Task: estimate the optB86b-vdW on r²SCAN geometries result for dissolved Na in MoN [Pnma] (rich limits set by the pure elements or spontaneous vacancies, ignoring other compounds) (remark: the same calculation in r2SCAN missed its lab check; the perfect host can distort, which makes this less sure; this route is in doubt).
Answer: equilibrium activation energy of diffusion by Mo vacancies, from its most stable site (Mo-rich) 3.79 eV and equilibrium activation energy of diffusion by Mo vacancies, from its most stable site (N-rich) 2.72 eV